Simulation summary

| Compound | Symmetry | Case | measured | Method | Remark | Result |
|---|---|---|---|---|---|---|
| Mg3CdO4 | Pm-3m | - | - | PBEsol | - | G_VRH 90.04 GPa; Young's modulus (Voigt–Reuss–Hill average) 226.2 GPa; maximum phonon frequency at Γ (simulation cell) 567.9 cm⁻¹; energy of mixing ΔE_mix (reference states: CdO and MgO, both in space group Fm-3m) 125.9 meV per atom; ν_VRH 0.256; speed of sound (longitudinal, polycrystalline) 7.506 km/s |
| BeO | P42/mnm | - | BeO (P63mc): Young's modulus = 300 GPa (ceramic), Poisson's ratio = 0.25 (ceramic, typical value), longitudinal speed of sound = 11910 m/s (porosity 0.006); BeO (bromellite, P63mc): shear modulus = 162 GPa (isotropic average) | PBEsol | - | G_VRH 128.0 GPa; Young's modulus (Voigt–Reuss–Hill average) 318.2 GPa; energy relative to wurtzite 18.84 meV per atom; ν_VRH 0.243; speed of sound (longitudinal, polycrystalline) 11.39 km/s |
| TaVN | P4/nmm | - | - | PET-OMAD-S (machine-learned potential) | - | G_VRH 153.9 GPa; Young's modulus (Voigt–Reuss–Hill average) 387.7 GPa; elastic stiffness constant C11 473.8 GPa; elastic stiffness constant C12 235.3 GPa; elastic stiffness constant C13 140.6 GPa; elastic stiffness constant C33 452.8 GPa |
| InAlN2 | P3m1 | +0.8% biaxial strain in the (0001) plane | - | PBEsol | - | G_VRH 75.26 GPa; Young's modulus (Voigt–Reuss–Hill average) 194.3 GPa; elastic stiffness constant C11 253.5 GPa; elastic stiffness constant C12 101.2 GPa; elastic stiffness constant C13 93.01 GPa |
| MoTiC | P3m1 | - | - | PET-OMat-S (machine-learned potential) | doubtful: the cell is unstable against strain in DFT | G_VRH 87.70 GPa; Young's modulus (Voigt–Reuss–Hill average) 231.0 GPa; elastic stiffness constant C11 396.7 GPa; elastic stiffness constant C12 121.3 GPa; elastic stiffness constant C13 122.0 GPa; elastic stiffness constant C33 368.2 GPa |
| Na4Br3Cl | Pm-3m | - | - | PET-OMAD-S (machine-learned potential) | - | G_VRH 12.85 GPa; Young's modulus (Voigt–Reuss–Hill average) 32.23 GPa; maximum phonon frequency at Γ (simulation cell) 161.3 cm⁻¹; energy of mixing ΔE_mix (reference states: NaCl and NaBr, both in space group Fm-3m) 7.926 meV per atom; ν_VRH 0.254; speed of sound (longitudinal, polycrystalline) 3.587 km/s |
| MoW2Ta | F-43m | - | - | PET-OMAD-S (machine-learned potential) | - | G_VRH 97.64 GPa; Young's modulus (Voigt–Reuss–Hill average) 260.4 GPa; elastic stiffness constant C11 405.0 GPa; elastic stiffness constant C12 188.1 GPa; elastic stiffness constant C44 91.02 GPa; ν_VRH 0.333 |
| face-centered cubic Tc | - | - | Tc (hcp, P63/mmc): shear modulus = 123 GPa (polycrystal, 298 K), Young's modulus = 328 GPa (polycrystal, 78 K), Poisson's ratio = 0.309 (polycrystal, 298 K) | PET-OMAD-S (machine-learned potential) | - | G_VRH 98.42 GPa; Young's modulus (Voigt–Reuss–Hill average) 262.9 GPa; elastic stiffness constant C11 349.1 GPa; elastic stiffness constant C12 225.0 GPa; elastic stiffness constant C44 134.1 GPa; ν_VRH 0.336 |